Calculated properties

Within DFT-r2SCAN, PtPd₃Sr₆ (space group P2₁/m, No. 11) is found to have a ρλ along the worst axis of 78.4 ×10⁻¹⁶ Ω m².

InZn₂Ba₂ (space group Immm, No. 71) was studied in DFT-r2SCAN, where its ρλ along the worst axis equals 52.3 ×10⁻¹⁶ Ω m².